Simulation summary

transition-state theory on optB88-vdW//r²SCAN+rVV10 gives HfCl4 adsorbed on a full inhibitor layer of FC6H4NH2 (bound by FC6H4NH2 + OH* → C6H5NF* + H2O; 3.3 per nm²) on OH-terminated amorphous HfO2 (6.7 OH nm⁻²) (1.19 nm² cell) (remark: not checked against measurements; it binds more strongly between the inhibitors; one patch of a glass that a learned potential made; rates may be too high at low temperature; with estimated vibrations) an Arrhenius activation energy Ea,des for desorption of the intact molecule, T = 250 °C of 0.81 eV, a log10(k_des/s⁻¹) for molecular desorption at 150 °C of 8.6, a log10(k_des/s⁻¹) for molecular desorption at 250 °C of 10.4 and a log10(k_des/s⁻¹) for molecular desorption at 350 °C of 11.7.